| compound | symmetry | system | method | remark | result |
|---|---|---|---|---|---|
| CuPt-ordered InGaAs2 | R3m | - | DFT-LDA | - | volume 24.9 Å³ per atom |
| TiNbCo₄ | No. 216 | neutral vacancy on the Ti sublattice (V_Ti), 24-atom supercell, referenced to the pure elements | r²SCAN | doubtful: it includes the strain energy of another functional's geometry | formation energy 2.43 eV |